DFT results

Calculations on diffusion of the pair of substitutional O and a vacancy on N sites along the Σ7 (21-30) twin boundary in WC-type TaN with r2SCAN meta-GGA (remark: not checked against measurements) yield an E_segr vs the same defect in bulk TaN (<0 = bound) of -4.38 eV.